We ran ωB97X-D3(BJ) on gaseous ZrCl4(OMe2)⁺ (doublet, cation of: tetrachloro(dimethyl ether)zirconium) and found that its E_ZPE is 2.381 eV. When gaseous Zn(OH)(iPr-amd)⁻ (doublet, anion of: (N,N'-diisopropylacetamidinato)(hydroxo)zinc) is calculated with ωB97X-D3(BJ) (remark: the ion is at best metastable), the E_ZPE is 6.971 eV. We ran ωB97X-D3(BJ) on gaseous YCl2(SH)⁺ (doublet, cation of: dichloro(sulfanyl)yttrium) and found that its E_ZPE is 0.296 eV, its lowest harmonic vibrational frequency is 54 1/cm and its highest vibrational frequency in the harmonic approximation is 2703 1/cm. We ran ωB97X-D3(BJ) on gaseous ZrOBr (name: bromooxozirconium) and found that its E_ZPE is 0.090 eV. We ran ωB97X-D3(BJ) on gaseous SiH(NH2)⁺ (doublet, cation of: amidohydridosilicon) and found that its E_ZPE is 0.907 eV, its lowest harmonic vibrational frequency is 538 1/cm and its highest vibrational frequency in the harmonic approximation is 3620 1/cm. We ran ωB97X-D3(BJ) on gaseous c-C5HF7 (name: 1,3,3,4,4,5,5-heptafluorocyclopentene) and found that its E_ZPE is 1.701 eV. We ran ωB97X-D3(BJ) on gaseous GeH3(OiPr) (name: isopropoxygermane) and found that its E_ZPE is 3.336 eV. We ran ωB97X-D3(BJ) on gaseous Au(C2H4)⁻ (singlet, in loosely held pieces, anion of: (ethylene)gold) and found that its E_ZPE is 1.396 eV, its lowest harmonic vibrational frequency is 46 1/cm and its highest vibrational frequency in the harmonic approximation is 3229 1/cm. When gaseous ZrCp2Cl2 (name: dichlorobis(cyclopentadienyl)zirconium) is calculated with ωB97X-D3(BJ), the E_ZPE is 4.744 eV. When gaseous ZrCpCl⁻ (quartet, anion of: chloro(cyclopentadienyl)zirconium) is calculated with ωB97X-D3(BJ) (remark: a ground state's spin is unsure), the E_ZPE is 2.270 eV. We ran ωB97X-D3(BJ) on gaseous IrO2Cl2⁺ (singlet, cation of: dichlorodioxoiridium) and found that its E_ZPE is 0.257 eV, its lowest harmonic vibrational frequency is 151 1/cm and its highest vibrational frequency in the harmonic approximation is 1097 1/cm. We ran ωB97X-D3(BJ) on gaseous IrCp2⁻ (singlet, anion of: bis(cyclopentadienyl)iridium) and found that its E_ZPE is 4.506 eV. When gaseous V(OH)3⁻ (quartet, anion of: trihydroxovanadium) is calculated with ωB97X-D3(BJ), the E_ZPE is 1.011 eV, the lowest harmonic vibrational frequency is 120 1/cm and the highest vibrational frequency in the harmonic approximation is 3878 1/cm. When gaseous AlMeBr⁻ (singlet, anion of: bromo(methyl)aluminium) is calculated with ωB97X-D3(BJ), the E_ZPE is 0.953 eV, the lowest harmonic vibrational frequency is 108 1/cm and the highest vibrational frequency in the harmonic approximation is 3076 1/cm. When gaseous RhBr2⁺ (triplet, cation of: rhodium dibromide) is calculated with ωB97X-D3(BJ) (remark: a ground state's spin is unsure), the E_ZPE is 0.049 eV. When gaseous InMe3(NH3)⁻ (doublet, in loosely held pieces, anion of: amminetrimethylindium) is calculated with ωB97X-D3(BJ) (remark: the ion is at best metastable), the E_ZPE is 3.796 eV. We ran ωB97X-D3(BJ) on gaseous ZrHF⁺ (doublet, cation of: fluorohydridozirconium) and found that its E_ZPE is 0.187 eV. When gaseous SO(OH)⁻ (singlet, anion of: hydroxooxosulfur) is calculated with ωB97X-D3(BJ), the E_ZPE is 0.452 eV. We ran ωB97X-D3(BJ) on gaseous PO(OMe)⁻ (doublet, anion of: methoxooxophosphorus) and found that its E_ZPE is 1.220 eV, its lowest harmonic vibrational frequency is 117 1/cm and its highest vibrational frequency in the harmonic approximation is 3078 1/cm. We ran ωB97X-D3(BJ) on gaseous SF6⁺ (doublet, in loosely held pieces, cation of: sulfur hexafluoride) and found that its E_ZPE is 0.510 eV and its highest vibrational frequency in the harmonic approximation is 1093 1/cm. We ran ωB97X-D3(BJ) on gaseous Cu(O2CH) (name: (formato)copper) and found that its E_ZPE is 0.629 eV, its lowest harmonic vibrational frequency is 177 1/cm and its highest vibrational frequency in the harmonic approximation is 3053 1/cm. We ran ωB97X-D3(BJ) on gaseous IrCl(CO)2⁻ (doublet, anion of: dicarbonylchloroiridium) and found that its E_ZPE is 0.459 eV, its lowest harmonic vibrational frequency is 37 1/cm and its highest vibrational frequency in the harmonic approximation is 2014 1/cm. When gaseous Mo(cod)(CO)2 (name: dicarbonyl(1,5-cyclooctadiene)molybdenum) is calculated with ωB97X-D3(BJ), the E_ZPE is 5.470 eV. We ran ωB97X-D3(BJ) on gaseous CH2(SiH3)2 (name: 1,3-disilapropane) and found that its E_ZPE is 2.106 eV.